Computed values

Calculations on the reaction cyclo[C(CHC)CHCHCHCH]* → CHCHCHC(CH)CHC* on Ru(0001) precovered with 2.0 CN per nm² (1.02 nm² cell) with optB88-vdW//rev-vdW-DF2 (remark: the same calculation in rev-vdW-DF2 missed its lab check on clean surfaces' barriers) yield a transition-state energy relative to the adsorbed reactant of 1.06 eV, a reverse activation barrier from the adsorbed product of 0.45 eV and a change in transition-state energy from the clean surface, with both energies relative to the gas of -0.01 eV.